Calculated properties

Formula  Space group  Case  Functional  Remark  Result
RuOF4* → RuF4* + O* on Ru(0001) precovered with 11.8 Si/nm²  -  A = 1.02 nm²  r²SCAN+rVV10//rev-vdW-DF2  the same calculation in rev-vdW-DF2 missed its lab check on clean surfaces' barriers; the layer has a lower arrangement that the search missed; the surface itself rearranges; no saddle was found on the path; further bonds break past the saddle  energy of the proposed path's top relative to the gas-phase reactant -8.27 eV; energy of the proposed path's top less that on the clean surface, both relative to the gas -2.89 eV
Zr(NMe2)4 adsorbed on Si(100)-(2×1), with one NH2 and one H on each dimer, and every NH2 on the same side of the row  -  associative (non-dissociative) adsorption at 0.85 nm⁻²  ωB97M-V//r²SCAN+rVV10  not checked against measurements  adsorption energy (negative if bound) -1.03 eV
vanadium  Im-3m  tensile axis ∥ [111], all other σij = 0  DFT (PBEsol)  not checked against measurements; in r2SCAN an instability sets in before the peak  engineering tensile strain at the peak stress 35 %
ordered Hf0.5Zr0.5O2  Cmmm  Li_i, dopant-favourable growth limit, μ_Li − μ_Li(elemental) = -0.61 eV  r²SCAN with HSE06 band edges  a lower state may be missing; the host itself is unstable; the chemical potentials are unsure; not checked against measurements  formation energy with Fermi level at valence band top (charge +1) -3.83 eV; formation energy with Fermi level in mid gap -1.18 eV
BTO  P4mm  tetragonal perovskite cell, (011) plane sheared in [100], only that shear stress nonzero  r2SCAN meta-GGA  in r2SCAN the structure is unstable, or nearly so, even before it's strained  strain normal to the plane (at 14% shear strain) 3.5 %; strain normal to the plane (at 15.8% shear strain) 5.3 %; strain normal to the plane (at 17.5% shear strain) 7.3 %; strain normal to the plane (at 21% shear strain) 11.8 %
Al diffusion along the Σ19 (331)[1-10] symmetric tilt grain boundary in fcc Cu  -  -  DFT (PBEsol)  the same calculation in r2SCAN missed its lab check  energy of the substitutional Al above the most stable state of Al there 0.00 eV; energy of the pair of substitutional Al and a vacancy on Cu sites above the most stable state of Al there 0.69 eV; energy of the Al interstitial or interstitialcy above the most stable state of Al there 0.80 eV
initially bare hexagonal La2O3(0001), after replacing 7.5 O per nm² by 2 F each  -  1.20 nm² cell  RPBE//r²SCAN+rVV10  a rebuilt layer, which a real surface needn't reach  shift of the vacuum level from the unmodified surface (against the potential deep in the slab) -0.11 eV
monoclinic hafnia  P21/c  C_O-Sn_Hf pair, O site, CN = 3 (Hf), d_avg = 2.08 Å, M = 1 μB (q = +3), 0 μB (q = +2)  HISS  it has rearranged away from the named sites; one charge is never the lowest (negative U); such values missed their lab check  vertical emission energy if radiative (electron capture at charge +3) 2.40 eV; vertical photoionization energy (electron release from charge +2) 5.24 eV
NO adlayer on Al-terminated tetragonal D0₂₃ ZrAl3(110)  -  A = 1.47 nm²  RPBE//rev-vdW-DF2  not checked against measurements; the surface itself rearranges; at best metastable in rev-vdW-DF2; lies above a mixture of thinner and denser layers in rev-vdW-DF2  mean adsorption energy per adsorbate (negative if bound) (6.8 per nm²) -1.69 eV
GaN(0001) with 0.75 ML OH and 0.25 ML H2O on the uppermost Ga atoms (ML per top Ga)  -  reaction O-H* + SiH3(NiPr2) → O-SiH3* + HNiPr2 (first ligand exchange), surface supercell of 1.05 nm²  ωB97M-V//r²SCAN+rVV10  r2SCAN+rVV10 missed its lab check on barriers; other bonds change too; the polar slab has an unscreened field  activation barrier (largest rise from a minimum to a saddle) 0.30 eV; transition-state energy (relative to the separated reactants) -0.32 eV; reverse barrier (from the adsorbed products) 0.77 eV; overall barrier (largest rise from any state to a later one, desorption included) 0.51 eV
O diffusion along the metastable form of the coincidence interface of Mo(110) with two sheets of graphene  -  matched at 16:22 surface cells, rotated by 6.2°, graphene strained by -0.1% and -2.6%  r²SCAN+rVV10  the same calculation in r2SCAN missed its lab check; an idealized interface; some host atoms leave their sites in the lowest form; the clean interface may be only metastable  segregation energy from its most stable site in bulk Mo (negative if bound) -3.20 eV
a-Ga-Zn-O (cation ratio Ga:Zn = 1:2)  -  O atom (of those within 4 Å) whose 1s level changes most at an O vacancy (charge +2)  r²SCAN with a full core hole  such values missed their lab check; a learned potential made the glass; most sites include a lasting rearrangement of the glass  shift of the onset of the O K-edge absorption (relative to the same atom without the defect, highest of 31 sites) 0.87 eV; scatter (1σ) of the shift of the onset of the O K-edge absorption (over 31 sites) 0.47 eV; shift of the onset of the O K-edge absorption (relative to the same atom without the defect, mean over the 5 sites where it's bonded to 2 Ga and 1 Zn) 0.09 eV; shift of the onset of the O K-edge absorption (relative to the same atom without the defect, mean over the 4 sites where it's bonded to 2 Ga and 2 Zn) 0.10 eV; shift of the onset of the O K-edge absorption (relative to the same atom without the defect, mean over the 6 sites where it's bonded to 1 Ga and 2 Zn) -0.48 eV; shift of the onset of the O K-edge absorption (relative to the same atom without the defect, mean over the 10 sites where it's bonded to 1 Ga and 3 Zn) 0.02 eV
ZnCu  Pm-3m  (100) cleavage, cleaved between atomic layers 1.46 Å apart, one surface Zn-terminated and the other Cu-terminated  r2SCAN meta-GGA  not checked against measurements  relaxed work of separation (both faces together, in the 1×1 cell) 3.21 J/m²; rigid work of separation (both faces together, unrelaxed) 3.29 J/m²; peak traction (in rigid separation) 18.7 GPa; opening at the peak traction 0.8 Å; rigid work of separation per broken bond 0.29 eV
an O dangling bond (backed by one Si) near the interface of SiO2 on Si0.5Ge0.5(001) strained to Si  -  5.3 Å into the amorphous SiO2 from interface 1, total charge 0, reaction: O-H + H′2 → O-H′ + HH′  r2SCAN meta-GGA  one path at one site in one model; the reactants have a lower arrangement; the products have a lower arrangement; the same calculation in HSE06 missed its lab check  reaction energy (final less initial state) -0.06 eV
amorphous In-Ga-Zn oxide (In:Ga:Zn = 1:4:1)  -  O atom (bonded to 2 Ga and 2 Zn at 1.87 to 2.23 Å), defect-free, quenched sample 6  r²SCAN with semicore states  such values missed their lab check; a learned potential made the glass  quadrupole coupling C_Q of ¹⁷O 4.11 MHz
wurtzite AlN  P63mc  Y on Al's site next to Zr on Al's site, charge 0, spin 1/2, about Cs symmetry, nucleus: Y with 5 N at 2.16 to 2.93 Å, part of the defect, 3.15 Å from the atom with the most spin  PBEsol on HSE06 geometries  hardly checked against measurements for such a metal; the isotropic part lacks core polarization  isotropic ⁸⁹Y hyperfine coupling a 0.50 MHz; axial ⁸⁹Y hyperfine coupling b (A∥ = a + 2b) -2.50 MHz
gas-phase protolysis Pt(MeCp)(CH3)(NH2)2 + NH3 → Pt(MeCp)(NH2)3 + CH4  -  -  transition-state theory with Eckart tunneling on PW6B95-D3(BJ)//ωB97X-D3(BJ)  the same calculation in ωB97M-V missed its lab check on rates  log10 of the rate constant in cm³ molecule⁻¹ s⁻¹ (100 °C, high-pressure limit) -41.7; log10 of the rate constant in cm³ molecule⁻¹ s⁻¹ (200 °C, high-pressure limit) -36.1; log10 of the rate constant in cm³ molecule⁻¹ s⁻¹ (300 °C, high-pressure limit) -32.3; log10 of the rate constant in cm³ molecule⁻¹ s⁻¹ (400 °C, high-pressure limit) -29.6
monoclinic ZrO2  P21/c  Cr on Zr's site, charge -2, spin 2, about C1 symmetry, nucleus: Cr with 4 O at 1.98 to 2.12 Å, part of the defect and with the most spin  PBEsol on HSE06 geometries  transition-metal guests' couplings missed their lab check; the orbital term is left out, and may be large  isotropic ⁵³Cr hyperfine coupling a 9.77 MHz; axial ⁵³Cr hyperfine coupling b (A∥ = a + 2b) -4.68 MHz
diamond-cubic Ge  Fd-3m  Bi on Ge's site next to P on Ge's site, at the measured lattice, charge +1, spin 1/2, about Cs symmetry, nucleus: Ge with 4 Ge at 2.44 to 2.45 Å, 5.95 Å from the atom with the most spin, mean of 2 alike  HSE06 hybrid DFT  this charge is never the stable one; the isotropic part lacks core polarization  isotropic ⁷³Ge hyperfine coupling a -12.3 MHz; axial ⁷³Ge hyperfine coupling b (A∥ = a + 2b) -0.38 MHz
clean Mo(110)  -  N atom (bonded to 2 C and Hf) of intact adsorbed Hf(NEtMe)4, adsorbed at an areal density of 0.65/nm²  r²SCAN on r²SCAN+rVV10 geometries  the hole is probably overscreened in this small cell; a charge-transfer final state, so the main line may lie higher  Bader charge of N (with the core hole, counting its charge) -1.20 e; adsorbate's gain of Bader electrons with the core hole (which overstates the charge transfer) 0.68
gaseous Se(SiMe3)F  -  name: fluoro(trimethylsilyl)selenium  G0W0@ωB97X-D3(BJ)//ωB97X-D3(BJ)  not checked against measurements  binding energy of occupied level 12 (counted from the highest, with levels of like energy grouped) 21.7 eV; binding energy of occupied level 13 (counted from the highest, with levels of like energy grouped) 22.5 eV; binding energy of occupied level 14 (counted from the highest, with levels of like energy grouped) 23.5 eV; binding energy of occupied level 15 (counted from the highest, with levels of like energy grouped) 35.8 eV
gaseous cyclohexanone  -  -  binary-encounter-Bethe (BEB) theory on G0W0 levels//ωB97X-D3(BJ)  not checked against measurements  total electron-impact ionization cross section at 10 eV 0.0457 Å²; total electron-impact ionization cross section at 12 eV 0.258 Å²; total electron-impact ionization cross section at 15 eV 1.64 Å²; total electron-impact ionization cross section at 20 eV 5.19 Å²; total electron-impact ionization cross section at 30 eV 10.8 Å²; total electron-impact ionization cross section at 50 eV 15.6 Å²
gas-phase dissociative electron attachment e⁻ + V(NHMe)4 → V(NHMe)3⁻ + NHMe  -  -  B2GP-PLYP-D3(BJ)//ωB97X-D3(BJ)  not checked against measurements  thermochemical threshold energy at 0 K 3.07 eV
gas-phase dissociative ionization e⁻ + Hf(NMe2)3(SMe) → Hf(NMe2)2(SMe)⁺ + NMe2 + 2 e⁻  -  -  ωB97M-V//ωB97X-D3(BJ)  not checked against measurements  thermochemical threshold energy at 0 K 9.81 eV